DFT results

* Ca1 Ir1 Th1 (space group #11): r2SCAN+rVV10 total magnetic moment per atom 0.0 μB per atom
* La5 Tl3 (space group #140): PBE total magnetic moment per atom 0.0 μB per atom
* Bi1 Br1 Se1 (space group #62): r2SCAN+rVV10 total magnetic moment per atom 0.0 μB per atom
* La3 Sb1 (space group #221): PBE total magnetic moment per atom 0.0 μB per atom
* Lu1 Pt1 Y2 (space group #62): r2SCAN (remark: the magnetic order is undecided) total magnetic moment per atom 0.1 μB per atom
* Ge1 Ni1 Ti1 (space group #62): r2SCAN total magnetic moment per atom 0.0 μB per atom
* Ge1 Pr1 Pt1 Si2 (space group #44): r2SCAN (remark: 4f moments left out) total magnetic moment per atom 0.0 μB per atom
* Li1 O4 V1 Zn1 (space group #33): r2SCAN total magnetic moment per atom 0.0 μB per atom
* Ca1 F4 O4 P2 (space group #15): r2SCAN total magnetic moment per atom 0.0 μB per atom
* Na2PdF4 (space group P21/c): r2SCAN+rVV10 total magnetic moment per atom 0.0 μB per atom
* CsHf3Te2 (space group P4/mmm): r2SCAN+rVV10 total magnetic moment per atom 0.0 μB per atom
* P1 S1 Ti1 (space group #71): PBE total magnetic moment per atom 0.0 μB per atom
* Au1 Te2 Y1 (space group #12): r2SCAN+rVV10 total magnetic moment per atom 0.0 μB per atom
* Rh2 Si1 (space group #62): r2SCAN total magnetic moment per atom 0.0 μB per atom
* Hf2 Mg3 Pd3 (space group #99): r2SCAN total magnetic moment per atom 0.0 μB per atom
* LiCaPtSn (space group F-43m): r2SCAN total magnetic moment per atom 0.0 μB per atom